Computed values

Within PBEsol, orthorhombic ordered Mg0.4Cd0.6S0.2Te0.8 in Imm2 is found to have a bulk modulus of 42 GPa.
Within r²SCAN, the (100) surface of tetragonal BaBiFMg in P4/nmm (7.0 Å thick film) is found to have an ionization energy of 3.34 eV.
A neutral Ge vacancy (site 6 of 6) in SnSi2Ge3 in Pmm2 (24-atom cell, from the pure elements) was studied in HSE06 (remark: doubtful: it includes the strain energy of another functional's geometry), where its defect formation energy equals 2.98 eV.
The (110) surface of orthorhombic strontium peroxide in Immm (9.1 Å thick film) was studied in HSE06, where its electron affinity equals 0.82 eV.
Within r2SCAN+D3(BJ), a 2D slab of monoclinic Cl2HfS2 in C2/m (1 monolayer) is found to have an ionization energy of 6.38 eV.
Within N12, the (010) surface of monoclinic CuInY4 in P21/m (10.4 Å thick film) (remark: doubtful: it includes the strain energy of another functional's geometry) is found to have a surface energy of 1.29 J/m2.
The (100) surface of tetragonal La4Pt4Sr in I4/m (4.8 Å thick film) was studied in PBEsol, where its density of states within about 0.2 eV of the Fermi level equals 0.781 states/eV per atom.
Within r2SCAN+rVV10, the (100) surface of tetragonal CoGe2Hf2 in P4/mbm (9.3 Å thick film) is found to have a density of states within about 0.2 eV of the Fermi level of 0.376 states/eV per atom.
The (100) surface of monoclinic GeO8Sc4 in C2/m (10.1 Å thick film) was studied in PBEsol, where its calculated band gap equals 3.78 eV.
Within PBEsol, La3Ru2Cu4 in C2/m is found to have a volume of 20.0 Å³/atom.
Within r²SCAN, a neutral Mg vacancy (next to 3 Ga, 3 In and 8 Mg) in Mg7In2Ga in P3m1 (40-atom cell) is found to have a density of states within about 0.4 eV of the Fermi level of 0.330 states/eV per atom.
Rhenium incorporated on the manganese sublattice in tetragonal AgAl2Mn in P4/mmm (on 1 of 8 sublattice sites) was studied in PBEsol+DMFT, where its largest lasting moment of a d shell in the paramagnet equals 2.676 μB and its largest instantaneous moment of a d shell equals 3.020 μB.